Calculated properties

Task: estimate the r²SCAN result for a Zn atom (bonded to 4 O at 1.95 to 2.03 Å) in amorphous ternary oxide containing gallium and zinc in a mole ratio of 2 to 1 (undefected host, quenched structure no. 7) (remark: such values missed their lab check; a learned potential made the glass).
Answer: ⁶⁷Zn quadrupole coupling constant (C_Q) 36.3 MHz and η_Q 0.41

Task: estimate the LAK on r²SCAN geometries result for a Zn atom (bonded to 4 O; 3.99 Å from the defect) at interstitial H (charge -1; as a hydroxyl; nearest metals Zn at 2.2 Å, Zn at 2.3 Å, Zn at 2.4 Å, Zn at 2.4 Å and Zn at 2.5 Å) in amorphous ternary oxide containing indium and zinc in a mole ratio of 1 to 5 (remark: such values missed their lab check; a learned potential made the glass; metals trap two of the electrons, and in HSE06 such forms are almost never as stable as charge +1; includes a lasting rearrangement of the glass).
Answer: ⁶⁷Zn quadrupole coupling constant (C_Q) 29.7 MHz

Q: What does LAK on r²SCAN geometries give for a Zn atom (bonded to 4 O; 3.48 Å from the defect) at interstitial H (charge -1; as H on metal; nearest metals Zn at 1.5 Å, Zn at 1.8 Å, Zn at 1.9 Å, Zn at 2.9 Å and Zn at 3.4 Å) in amorphous In-Ga-Zn oxide (In:Ga:Zn = 2:1:3) (remark: such values missed their lab check; a learned potential made the glass; usually not the lowest form at this charge; includes a lasting rearrangement of the glass)?
A: The ⁶⁷Zn quadrupole coupling constant (C_Q) is 26.1 MHz.

Task: estimate the HSE06 on r²SCAN geometries result for a Zn atom (bonded to 4 O at 1.91 to 2.06 Å) (the highest in coupling of 3 such) in amorphous ternary oxide containing gallium and zinc in a mole ratio of 1 to 2 (undefected host, quenched structure no. 4) (remark: such values missed their lab check; a learned potential made the glass).
Answer: ⁶⁷Zn quadrupole coupling constant (C_Q) 21.8 MHz